Calculated properties

Crystal  Symmetry  System  Functional  Remark  Result
monoclinic Na5Bi4Se9  C2/m  -  r2SCAN meta-GGA  the magnetic order is undecided  net spin moment 0.01 μ_B/atom
orthorhombic Rb2Pt3Se4  Fmmm  -  PBEsol, Reuss's bound at 300 K  -  PBEsol-calculated K_Reuss at 300 K 14.3 GPa
EuYbPCl  P-3m1  -  r2SCAN meta-GGA  -  atomic volume 25.7 Å³/atom
monoclinic MgGe2F6  C2/c  -  DFT (PBE)  -  theoretical density 2.47 g cm⁻³; E_compound − E_competing phases 6 meV/atom; crystal binding energy relative to isolated atoms 4.35 eV/atom
cubic Na4SnO4  P-43m  -  HSE06 hybrid DFT  -  computed lowest direct bandgap 3.55 eV
tetragonal TiAl2Ge  I-4m2  without spin polarization  r2SCAN meta-GGA  -  atomic volume 15.3 Å³/atom
rhombohedral Pb3Bi2Te6  R-3m  -  r2SCAN meta-GGA  -  net spin moment 0.00 μ_B/atom
Na3W2Mo2O13  I4/mmm  -  r2SCAN meta-GGA  -  net spin moment 0.00 μ_B/atom